DFT results

* bare Ru(0001) versus amorphous Ta2O5 with 4.7 OH per nm², initial uptake of tricarbonyl(trimethylenemethane)ruthenium after the inhibitor acetylacetone (enol) (100 Pa; a full layer wherever it stays), precursor at 10 Pa: transition-state theory on r²SCAN+rVV10 (no better than guessing on published processes) (remark: this method missed its lab check on sticking probabilities; first steps on ideal surfaces, not a film's selectivity; one patch of a glass that a learned potential made; the limits are for a further step that takes 1 s or no time; the slab has a lower form; this approach missed its lab check on selectivity; uptake on Ru(0001) is rough) lower bound on log10(r_uptake on Ru(0001) / r_uptake on Ta₂O₅) at 150 °C 10.9, upper end of the range of log10(rate on Ru(0001) / rate on Ta₂O₅) for uptake at 150 °C 12.1